First-principles data

Formula & Symmetry & Case & Method & Remark & Result \\
\hline
4H-SiC & P63mc & Al_Si-P_Si pair, 4H polytype, charge 0, on the Si site with 4 C at 1.88 to 1.89 Å & r²SCAN & such values missed their lab check & C 1s binding energy shift relative to defect-free bulk in the initial-state approximation (single atom 1.1 Å from the defect centre) 0.16 eV; initial-state C 1s core-level shift (CLS) in binding energy vs. pristine bulk, mean over 2 atoms 2.4 Å from the defect centre 0.82 eV; initial-state C 1s core-level shift (CLS) in binding energy vs. pristine bulk, mean over 2 atoms 2.5 Å from the defect centre -0.71 eV; initial-state Si 2p core-level shift (CLS) in binding energy vs. pristine bulk, mean over 4 atoms 2.7 Å from the defect centre 0.03 eV; C 1s binding energy shift relative to defect-free bulk in the initial-state approximation (single atom 3.2 Å from the defect centre) 0.79 eV; C 1s binding energy shift relative to defect-free bulk in the initial-state approximation (single atom 3.3 Å from the defect centre) -0.73 eV \\
aqueous Si(SiH3)3–Cl + H3O⁺ acid hydrolysis reaction (Si–Cl cleavage, cluster model of Si following a halogen etch) & - & 4 further explicit waters, etchant at 1 mol/L, associative path & ωB97M-V/SMD//B3LYP-D4 & this method missed its lab check; the change with temperature is unreliable; probably too high, as the hydronium must stay beside the bond & Gibbs free energy barrier at 80 °C (largest rise from the reactants or any preceding minimum) 62.5 kJ mol⁻¹; log10(k_Eyring/s⁻¹) per bond at 80 °C with 1 mol/L etchant 3.6; Gibbs free energy barrier at 160 °C (largest rise from the reactants or any preceding minimum) 79.3 kJ mol⁻¹; log10(k_Eyring/s⁻¹) per bond at 160 °C with 1 mol/L etchant 3.4 \\
bare hexagonal La2O3(0001) & - & band of the Hf-Cl stretch of Cl bonded to Hf and La (one mode per cell) at the reacting site after the step HfCl4 → HfCl3* + Cl*, 1.2 nm² cell & rev-vdW-DF2 & such values missed their lab check in r2SCAN+rVV10; other bonds also changed, which the equation doesn't show; the product may have lower forms & vibrational frequency in the harmonic approximation 302 cm⁻¹ \\
wurtzite GaN & P63mc & Li on Ga's site next to O on N's site, charge +1, spin 1, about C1 symmetry, nucleus: Ga with 4 N at 1.92 to 1.95 Å, 1.95 Å from the atom with the most spin & HSE06 & the isotropic part lacks core polarization & principal value of A(⁶⁹Ga) closest to zero -50.6 MHz; intermediate-magnitude principal value of the ⁶⁹Ga hyperfine tensor -52.5 MHz; largest-magnitude principal value of the ⁶⁹Ga hyperfine tensor -52.9 MHz \\
loss of one I atom from adsorbed MoO2I2 to the Mo(110) surface, leaving MoO2I* and I*, at an aluminum precoverage of 14.3 atoms per nm² & - & 1.12 nm² cell & harmonic transition-state theory on r2SCAN+rVV10//rev-vdW-DF2 & the same calculation in rev-vdW-DF2 missed its lab check on clean surfaces' barriers; it may split as it lands; may be too fast, as any rise to the separated fragments isn't counted & log10 k_fwd (s⁻¹) at 200 °C 6.6; log10 k_fwd (s⁻¹) at 300 °C 7.5; log10 k_fwd (s⁻¹) at 400 °C 8.2 \\
chd adsorbed on Rh(111) precovered with 1.3 hfac per nm² & - & 1.57 nm² cell, chd: 1,3-cyclohexadiene, hfac: hexafluoroacetylacetonate & RPBE//rev-vdW-DF2 & the same calculation in rev-vdW-DF2 missed its lab check on clean surfaces; the clean surface's cell may differ in width & shift in adsorption energy vs. the clean surface (positive if weaker) -0.04 eV \\
ordered In0.25Al0.75As & P-43m & point defect Na_i, an ordered alloy, in the growth that favours it most, with chemical potentials relative to the elements of -0.7 eV for Na & r2SCAN with HSE06 band edges + a hydrogenic model with r2SCAN's band mass & a lower state may be missing; not checked against measurements & formation energy at the VBM for charge state 0 2.30 eV \\
regular O atom near the interface of SiO2 on 4H-SiC(1-100) & - & 1.2 Å into the amorphous SiO2 from interface 2, total charge +1, reaction: H in a bond of the channel → H on the interface's O & HSE06 + transition-state theory with a kT/h prefactor & one path at one site in one model; not checked against measurements & common logarithm of the forward rate coefficient in s⁻¹, with zero-point correction, at 125 °C -3.6; common logarithm of the forward rate coefficient in s⁻¹, with zero-point correction, at 400 °C 3.4; log10 k_−1 (k_−1 in s⁻¹, reverse step, ZPE-corrected) at 125 °C -13.3; log10 k_−1 (k_−1 in s⁻¹, reverse step, ZPE-corrected) at 400 °C -2.4 \\
Al(acac)(CH3)2 adsorbed on Ni2Al3(10-11) with Al termination & - & acac: acetylacetonate & detailed balance with unit sticking on rev-vdW-DF2 & this method missed its lab check on binding energies & log10 of the thermal desorption rate constant k_des in s⁻¹ at 200 °C -8.3; log10 of the thermal desorption rate constant k_des in s⁻¹ at 300 °C -3.3; log10 of the thermal desorption rate constant k_des in s⁻¹ at 400 °C 0.2 \\
alpha-Al2O3 & R-3c & interstitial Pt, net spin 1 μB at charge -1 and 0 μB at charge -2, in a metastable form at charge -2 & HSE06 & one charge is never the lowest (negative U) & (−1/−2) level relative to the valence band maximum 5.95 eV; (−1/−2) level's depth below the conduction band minimum 2.16 eV \\
quartz-type GeO2 & - & boron hopping between interstitial positions, path: the lowest for long-range travel along one line, charge +3 & r²SCAN & depends on the cell's size; a rival form or path lies close; not checked against measurements & ΔV_m (> 0 if the migration barrier rises under compression) -1.7 Å3; ∂E_m/∂ε_biax in the (001) plane, tensile strain positive 47 meV/%; min. dE_m/dε over orientations (uniaxial stress ∥ [100], tensile ε > 0) -5 meV/%; max. dE_m/dε over orientations (uniaxial stress ∥ [100], tensile ε > 0) 44 meV/% \\
Ta2N & P-31m & C migration by the interstitial mechanism, at rest C takes a site of N and pushes that atom out, in the fastest direction, within the (001) plane, under 1 bar each of CH4 and H2, as if the solution stayed dilute and no compound formed & r2SCAN + harmonic transition-state theory & not checked against measurements; the lowest interstitial has a host atom off its site, which may take a high barrier to reach; in the undisturbed crystal it would dissolve less, bind to vacancies more strongly and perhaps move faster; reaching this path from the most stable site may cost more; beyond the dilute limit, so only a formal value & log10 P (permeability in atoms/m/s, T = 400 °C) -1.6; log10 P (permeability in atoms/m/s, T = 800 °C) 9.2 \\
ZrSiO4 & I41/amd & Y_Zr-Va_O pair, charge 0, spin 1/2, about Cs symmetry, nucleus: Y with 7 O at 2.17 to 2.37 Å, part of the defect, 3.7 Å from the atom with the most spin & PBEsol on HSE06 geometries & this charge is never the stable one; the isotropic part lacks core polarization & isotropic HFCC of ⁸⁹Y -11.0 MHz; ⁸⁹Y dipolar hyperfine coupling constant T (A∥ = A_iso + 2T) -2.21 MHz \\
amorphous Sc2O3 & - & one Ar atom, at one cell's bottleneck, centred 2.05 Å from the nearest atom of the undisturbed glass, closest contact Ar to O 2.46 Å, at the transition state & r2SCAN+rVV10 & a learned potential made the glass; bonds of the glass change; the gas only turns or shifts at the saddle; a lower path may be missing & ω_harm of the guest (highest mode, fixed host) 310 cm⁻¹; 2nd highest harmonic eigenfrequency of the guest with the glass immobilised 240 cm⁻¹ \\
gas-phase reaction MoCp2 + Si(OH)(CH3)(OSiH3)2 → MoH(OSi(CH3)(OSiH3)2)Cp2 & - & second reactant: a molecular model of a silanol beside a methyl; surface modeled: a low-k organosilicate & r2SCAN-D4//ωB97X-D3(BJ) & not checked against measurements & ΔH_rxn at 298 K -134.6 kJ mol⁻¹ \\
cubic ZnTe & - & point defect Bi_Zn & r2SCAN+rVV10 with HSE06 band edges & - & zero-phonon line for hole capture in charge state 0 1.50 eV; lattice relaxation energy for hole capture by the 0 charge state 0.47 eV; avg. phonon energy (h⁺ capture at q = 0) 9 meV; lower limit of the Huang-Rhys parameter for hole capture at q = 0 52.2; classical activation barrier to radiationless hole capture at a centre of charge 0 0.58 eV; 300 K emission peak width (FWHM) for capture of a VBM hole by the 0 charge state 0.37 eV \\
the reaction HCl* → Cl* + H* on Al-terminated Al3Ta(110) precovered with 8.6 Cl per nm² & - & 1.4 nm² cell & harmonic transition-state theory on r2SCAN+rVV10//rev-vdW-DF2 & the same calculation in rev-vdW-DF2 missed its lab check on clean surfaces' barriers; the layer has a lower arrangement that the search missed; the surface itself rearranges; may include a further rebuilding of the surface & log10 of the reactive sticking coefficient at 300 °C, neglecting site blocking by the layer -6.2 \\
amorphous InGaZnO4 slab bearing 6.9 OH per square nanometer of surface & - & band of the Al-O stretch of OH bonded to Al and In (one mode per cell) at the reacting site before the step O-H* + O-AlCl2* → (O)2AlCl* + HCl (earlier: AlCl3 monomer binds at O-H and loses Cl as HCl), 1.2 nm² cell & GGA-PBEsol & not checked against measurements; one small patch, and a learned potential made the glass; other bonds also changed, which the equation doesn't show & out-of-plane IR intensity per cell 50 km/mol \\
loss of N2 from Fe(CO)4(N2) to give Fe(CO)4 in the gas phase & - & - & r2SCAN-D4//ωB97X-D3(BJ) & not checked against measurements; the double hybrid and the other functionals disagree; a ground state's spin is unsure & BDE(0 K) 0.71 eV \\
amorphous In-Ga oxide (In:Ga = 2:1) & - & H atom (of a hydroxyl; nearest O at 0.968 and 2.29 Å; its O has In at 2.18 Å (which has 5 O), In at 2.18 Å (6 O)) at interstitial H (charge -1; as a hydroxyl; nearest metals In at 2.5 Å, In at 2.6 Å, In at 2.7 Å, Ga at 2.8 Å and Ga at 3.1 Å) & r²SCAN & such values missed their lab check, which had only other elements; a learned potential made the glass; metals trap two of the electrons, and in HSE06 such forms are almost never as stable as charge +1; includes a lasting rearrangement of the glass & C_Q (e²qQ/h) of ²H 0.296 MHz; quadrupolar asymmetry 0.08 \\
gaseous SiH3(StBu) & - & name: (tert-butanethiolato)silane & binary-encounter-Bethe (BEB) theory on Hartree-Fock orbitals with an ωB97M-V threshold & this method missed its lab check & maximum of the total ionization cross section σ_ion(E) for electron collisions 18.2 Å² \\
reaction Ir(hfac)(CO)2* + O* → Ir(CF3C(O)CC(CF3)O)(CO)2* + OH* on Ir(211) precovered with 5.5 O per nm² & - & 1.82 nm² cell, hfac: hexafluoroacetylacetonate & r2SCAN+rVV10//rev-vdW-DF2 & the same calculation in rev-vdW-DF2 missed its lab check on clean surfaces' barriers; the layer rearranges into a higher form than its reference, and a lower one may exist; the search may have missed a lower arrangement of the layer & activation energy E_a (reference: reactants adsorbed separately) 1.14 eV \\
clean anatase TiO2(101) & - & C atom (bonded to H and 2 C) of intact adsorbed pyrrole, coverage 0.86 per nm² & r2SCAN on r2SCAN+rVV10 geometries & - & Q_Bader of C (ground state) -0.10 e; Bader charge of C with the core hole (hole charge included) -1.22 e; Bader electron gain ΔN of the adsorbate in response to core ionization (overestimates the transferred charge) 0.12 \\
transition state of the gas-phase oxidative addition Mo(EtCp)2 + SiH4 → MoH(EtCp)2(SiH3) & - & triplet path & ωB97X-D3(BJ) & - & imaginary frequency ν‡ (absolute value) 201 cm⁻¹; net charge of the first reactant fragment from Hirshfeld population analysis 0.21 e; total spin population on the atoms of the first reactant 1.84 \\
cubic diamond (C) & - & point defect In_C, charge +1, spin 1, about C3v symmetry, nucleus: In with 12 C at 1.88 to 2.59 Å, part of the defect, 1.93 Å from the atom with the most spin & HSE06 & the isotropic part lacks core polarization & ¹¹⁵In isotropic hyperfine constant -408 MHz; ¹¹⁵In anisotropic HF coupling A_aniso (A∥ = A_iso + 2A_aniso) -78.9 MHz \\
conversion of CH3C(O)OOH and SiF3(SiH2CH3) to CH3COOH and SiF3(OSiH2CH3) in an aqueous medium & - & undissociated molecules at 1 mol/L in pure water, no explicit solvent & LC-ωPBE-D3(BJ)/SMD//B3LYP-D4 & checked against only a few measurements & ΔG of reaction (25 °C) -539.1 kJ mol⁻¹ \\
Ru on the Sc site at the coincidence interface between Al3Sc(111) and N-terminated TiN(111) & - & one solute atom per 0.87 nm², matched at 1:4 surface cells, rotated by 0°, TiN strained by -3.4% and -3.4% & r²SCAN & not checked against measurements; an idealized interface, with no sites tried inside the TiN; the conductor would break within itself first & free-surface segregation energy from a substitutional site in bulk Al3Sc (negative if bound), solute on the Al3Sc fracture surface -1.27 eV \\
antipolar Pbca-HfO2 with 9.38% of the host cations replaced by lanthanum and 9.38% by vanadium & - & stress-free, one quasi-random Hf26La3V3O64 cell & HSE06 on r2SCAN+rVV10 geometries & not checked against measurements; the polar phase is strongly distorted & HOMO offset relative to the polar orthorhombic Pca2_1 phase, with levels aligned at the anions 0.40 eV; conduction band edge relative to that of the polar Pca21 phase, with levels aligned at the anions -0.46 eV \\
o-HfO2 & Pca21 & F_O-N_O pair, charge -1, spin 1/2, on the O site with 3 Hf at a mean 2.10 Å and the O site with 4 Hf at a mean 2.18 Å, about C1 symmetry, nucleus: O with 3 Hf at 2.03 to 2.15 Å, 2.15 Å from the atom with the most spin & PBEsol on HSE06 geometries & this charge is never the stable one; the electron may be partly the host's own & ¹⁷O isotropic hyperfine coupling constant -11.5 MHz; ¹⁷O anisotropic HFCC A_aniso (A∥ = A_iso + 2A_aniso) -4.72 MHz; electric quadrupole interaction constant eQV_zz/h of O-17 1.76 MHz; atomic spin population (Voronoi partitioning) 0.066 electrons \\
a-InGaZnO (In:Ga:Zn = 1:2:1) & - & Ga atom (bonded to 4 O; 2.54 Å from the defect) at interstitial H (charge -1; as a hydroxyl; nearest metals Ga at 2.5 Å, Ga at 2.5 Å, Ga at 2.8 Å, In at 2.8 Å and In at 3.0 Å) & r²SCAN & such values missed their lab check; a learned potential made the glass; it may ionize in a larger cell; metals trap two of the electrons, and in HSE06 such forms are almost never as stable as charge +1; includes a lasting rearrangement of the glass & C_Q(⁷¹Ga) -10.1 MHz; quadrupolar asymmetry 0.43 \\
α-quartz SiO2 & P3221 & Ge_Si-Cu_i pair, charge +2, spin 1/2, about C1 symmetry, nucleus: Ge with 4 O at 1.68 to 1.81 Å, part of the defect, 2.84 Å from the atom with the most spin & PBEsol on HSE06 geometries & the isotropic part lacks core polarization & ⁷³Ge Fermi contact hyperfine interaction 2.73 MHz; ⁷³Ge dipolar hyperfine constant T (A∥ = a_iso + 2T) 0.07 MHz \\
Cu & Fm-3m & solute Mg on the (111) surface, unreconstructed, with the B step (close-packed, with a triangular microfacet), on the vicinal (332) surface with terraces 11.7 Å wide, one Mg per 7.6 Å of step, with Mg as an adatom on the terrace, in an hcp hollow & GGA-PBEsol & converged only to about 0.04 eV & work-function shift Δφ with respect to the clean surface -0.82 eV \\